Computed values

crystal  space group  functional  volume [A^3/atom]
Cu8O2SeS  #216  AM05  16.5
MgCd2O3  #164  GGA-PBEsol  11.9